First-principles data

Q: What does r2SCAN on HSE06 geometries give for the (O_N–Si_Al) defect complex in 2H-AlN (charge -1, spin 1/2, about Cs symmetry, nucleus: Al with 1 O at 1.82 Å and 3 N at 1.90 to 1.98 Å, 2.87 Å from the atom with the most spin, mean of 2 alike) (remark: the isotropic part lacks core polarization)?
A: The ²⁷Al isotropic hyperfine coupling constant is 83.7 MHz and the b(²⁷Al) = (A∥ − A_iso)/2 is 10.9 MHz.